Simulation summary

| crystal | case | theory | remark | result |
|---|---|---|---|---|
| gas-phase proton-transfer reaction Pt(CH₂CHCH₂)₂ + CH₃CH₂OH → Pt(CH₂CHCH₂)(CH₃CH₂O) + CH₃CHCH₂ | - | transition-state theory with Eckart tunneling on ωB97M-V//ωB97X-D3(BJ) | this method missed its lab check on rates | common logarithm of the limiting high-pressure reaction probability per collision at 100 °C -14.1; common logarithm of the limiting high-pressure reaction probability per collision at 200 °C -12.3; common logarithm of the limiting high-pressure reaction probability per collision at 300 °C -11.1; common logarithm of the limiting high-pressure reaction probability per collision at 400 °C -10.3 |
| oxidative addition IrH(PF₃)₃(g) + HCl(g) → IrH₂Cl(PF₃)₃(g) | - | transition-state theory with Eckart tunneling on ωB97M-V//ωB97X-D3(BJ) | this method missed its lab check on rates; may be far slower at low pressure | common logarithm of the limiting high-pressure reaction probability per collision at 100 °C -4.6; common logarithm of the limiting high-pressure reaction probability per collision at 200 °C -4.6; common logarithm of the limiting high-pressure reaction probability per collision at 300 °C -4.6; common logarithm of the limiting high-pressure reaction probability per collision at 400 °C -4.6 |
| the gas-phase protolysis TaI5 + CH3CH(CH3)OH → Ta(CH3CH(CH3)O)I4 + HI | - | transition-state theory with Eckart tunneling on ωB97M-V//ωB97X-D3(BJ) | this method missed its lab check on rates; overstated, as the saddle lies below the reactants | common logarithm of the limiting high-pressure reaction probability per collision at 100 °C -3.8; common logarithm of the limiting high-pressure reaction probability per collision at 200 °C -4.4; common logarithm of the limiting high-pressure reaction probability per collision at 300 °C -4.7; common logarithm of the limiting high-pressure reaction probability per collision at 400 °C -4.9 |
| the gas-phase protolysis Ni(CH2CHCH2)Cp + HN(CH3)2 → Ni(N(CH3)2)Cp + CH3CHCH2 | - | transition-state theory with Eckart tunneling on ωB97M-V//ωB97X-D3(BJ) | this method missed its lab check on rates; needs a change of spin, so may be far slower | log10 of the reactive fraction of collisions (spin-triplet route, 100 °C, infinite-pressure limit) -16.0; log10 of the reactive fraction of collisions (spin-triplet route, 200 °C, infinite-pressure limit) -13.6; log10 of the reactive fraction of collisions (spin-triplet route, 300 °C, infinite-pressure limit) -12.0; log10 of the reactive fraction of collisions (spin-triplet route, 400 °C, infinite-pressure limit) -10.8 |
| gas-phase addition Mo((CH₃)₃CN)2(N(CH₃)₂)2 + SiH₄ → Mo((CH₃)₃CNH)((CH₃)₃CN)(N(CH₃)₂)2(SiH₃) | - | transition-state theory with Eckart tunneling on ωB97M-V//ωB97X-D3(BJ) | not checked against measurements; may be far slower at low pressure | common logarithm of the limiting high-pressure reaction probability per collision at 100 °C -29.5; common logarithm of the limiting high-pressure reaction probability per collision at 200 °C -24.2; common logarithm of the limiting high-pressure reaction probability per collision at 300 °C -20.7; common logarithm of the limiting high-pressure reaction probability per collision at 400 °C -18.2 |
| gas-phase abstraction Cu(P(CH3)3)(acac) + Cl → Cu(CH3C(O)CHC(CH2)O)(P(CH3)3) + HCl | acac: acetylacetonate | transition-state theory with Eckart tunneling on ωB97M-V//ωB97X-D3(BJ) | not checked against measurements; overstated, as the saddle lies below the reactants; the pair may be trapped as a complex | common logarithm of the limiting high-pressure reaction probability per collision at 100 °C -0.7; common logarithm of the limiting high-pressure reaction probability per collision at 200 °C -1.1; common logarithm of the limiting high-pressure reaction probability per collision at 300 °C -1.3; common logarithm of the limiting high-pressure reaction probability per collision at 400 °C -1.5 |
| the gas-phase protolysis InCp + HI → InI + CpH | - | transition-state theory with Eckart tunneling on ωB97M-V//ωB97X-D3(BJ) | this method missed its lab check on rates | common logarithm of the limiting high-pressure reaction probability per collision at 100 °C -9.8; common logarithm of the limiting high-pressure reaction probability per collision at 200 °C -8.5; common logarithm of the limiting high-pressure reaction probability per collision at 300 °C -7.6; common logarithm of the limiting high-pressure reaction probability per collision at 400 °C -7.0 |
| the gas-phase reaction Si(CH3)2(N(CH3)2)2 + Si(NH2)(OSiH3)3 → Si(CH3)2(NH2)(N(CH3)2) + Si(OSiH3)3(N(CH3)2) | second reactant: a molecular model of an amino group on oxide; surface modeled: silicon oxynitride | transition-state theory with Eckart tunneling on ωB97M-V//ωB97X-D3(BJ) | not checked against measurements; part of the path wasn't followed, so the barrier may be higher | common logarithm of the limiting high-pressure reaction probability per collision at 100 °C -24.1; common logarithm of the limiting high-pressure reaction probability per collision at 200 °C -21.2; common logarithm of the limiting high-pressure reaction probability per collision at 300 °C -19.3; common logarithm of the limiting high-pressure reaction probability per collision at 400 °C -17.9 |
| oxidative addition RhH(CO)₃(g) + Cl₂(g) → RhHCl₂(CO)₃(g) | - | transition-state theory with Eckart tunneling on ωB97M-V//ωB97X-D3(BJ) | this method missed its lab check on rates; spin-contaminated; may be far slower at low pressure | common logarithm of the limiting high-pressure reaction probability per collision at 100 °C -15.0; common logarithm of the limiting high-pressure reaction probability per collision at 200 °C -13.0; common logarithm of the limiting high-pressure reaction probability per collision at 300 °C -11.6; common logarithm of the limiting high-pressure reaction probability per collision at 400 °C -10.5 |
| oxygen-transfer redox reaction IrH(PF₃)₃(g) + N₂O(g) → IrH(O)(PF₃)₃(g) + N₂(g) | - | transition-state theory with Eckart tunneling on ωB97M-V//ωB97X-D3(BJ) | this method missed its lab check on rates; needs a change of spin, so may be far slower; strong spin-orbit coupling is left out; a far lower saddle may exist | log10 per-collision reaction probability (singlet PES, HPL, 100 °C) -25.8; log10 per-collision reaction probability (singlet PES, HPL, 200 °C) -21.3; log10 per-collision reaction probability (singlet PES, HPL, 300 °C) -18.4; log10 per-collision reaction probability (singlet PES, HPL, 400 °C) -16.3 |
| the gas-phase abstraction Mo((CH3)3CN)2Cl2 + SiCl3 → Mo((CH3)3CN)2Cl + SiCl4 | - | transition-state theory with Eckart tunneling on ωB97M-V//ωB97X-D3(BJ) | not checked against measurements; overstated, as the saddle lies below the reactants | common logarithm of the limiting high-pressure reaction probability per collision at 100 °C -6.7; common logarithm of the limiting high-pressure reaction probability per collision at 200 °C -6.7; common logarithm of the limiting high-pressure reaction probability per collision at 300 °C -6.7; common logarithm of the limiting high-pressure reaction probability per collision at 400 °C -6.7 |
| vapor-phase protonolysis of Al(CH₃CH(CH₃)O)(CH₃)I with HI, yielding Al(CH₃CH(CH₃)O)I2 + CH₄ | - | transition-state theory with Eckart tunneling on ωB97M-V//ωB97X-D3(BJ) | this method missed its lab check on rates | common logarithm of the limiting high-pressure reaction probability per collision at 100 °C -9.6; common logarithm of the limiting high-pressure reaction probability per collision at 200 °C -8.6; common logarithm of the limiting high-pressure reaction probability per collision at 300 °C -7.9; common logarithm of the limiting high-pressure reaction probability per collision at 400 °C -7.4 |